Simulation summary

Task: estimate the r²SCAN result for CePdIn4 (Cmcm).
Answer: formation energy -0.60 eV/atom